We ran r²SCAN+rVV10 on Imm2 SrSi6N8(010) on Fm-3m Rb2S(111) and found that its work of separation W_sep is 0.297 J/m^2, its closest atomic contact across the interface is 3.00 angstrom and its dipole potential step across the interface is 1.23 eV.